Simulation summary

Task: estimate the dielectric-dependent PBE0 result for the interface between a-Al0.5Ti0.5O1.07N0.46 and GaN (remark: a learned potential made the glass).
Answer: calculated energy gap of the insulator 4.10 eV

Task: estimate the dielectric-dependent PBE0 result for amorphous Si0.8Ti0.2O1.45N0.36 on GaN (remark: a learned potential made the glass).
Answer: calculated energy gap of the insulator 6.14 eV

Task: estimate the dielectric-dependent PBE0 result for the interface between a-Al0.7La0.3O0.91N0.39 and GaN (remark: a learned potential made the glass).
Answer: calculated energy gap of the insulator 4.72 eV

Q: What does dielectric-dependent PBE0 give for the interface between a-HfO1.22N0.52 and GaN (remark: a learned potential made the glass)?
A: The calculated energy gap of the insulator is 4.31 eV.